formula & space group & system & theory & result \\
\hline
FeSi & P2$_{1}$3 & in the unit cell of RuSi & PBEsol & density of states within about 0.2 eV of the Fermi level 0.908 states/eV per atom; spin polarisation near the Fermi level -74.36 %; largest spin moment on one atom 1.179 μB \\
TiSi2 & Fm-3m & - & rSCAN & density of states within about 0.2 eV of the Fermi level 1.048 states/eV per atom; mean Fermi velocity 3.691 10⁵ m/s \\